{"compound": "Sc4O4I3Br", "space_group": "Cm, No. 8", "method": "r2SCAN+D3(BJ)-ATM", "remark": "doubtful: the cell and its end members may not have kept one structure", "mixing energy relative to ScOI and ScOBr in the C2/m structure [meV atom⁻¹]": -6.091}